Simulation summary

Calculations on Rb$_2$SrP$_2$O$_7$ (#15) with r²SCAN yield a Rb root mean square displacement (1D RMSD) at 298 K of 0.142 angstrom, a Sr root mean square displacement (1D RMSD) at 298 K of 0.094 angstrom, a P root mean square displacement (1D RMSD) at 298 K of 0.093 angstrom and an O root mean square displacement (1D RMSD) at 298 K of 0.131 angstrom.